gas-phase dissociative electron attachment e⁻ + YCl2(OSiMe3) → YCl2 + OSiMe3⁻
functional: CCSD(T)//ωB97X-D3(BJ)
remark: not checked against measurements
0 K thermochemical limit for the reaction: 2.91 eV